| Formula | System | Method | Shortest O–Ir bond length between adsorbate and surface [Å] | Shortest C–Ir bond length between adsorbate and surface [Å] | Longest O-C bond length in the adsorbate [Å] | d_O–H of the adsorbed species [Å] |
|---|---|---|---|---|---|---|
| COOH adsorbed on the Ir(111) surface with 1.9 preadsorbed acetylacetonate ligands per nm² | 1.61 nm² cell, acac: acetylacetonate | rev-vdW-DF2 | 2.23 | 1.99 | 1.32 | 1.00 |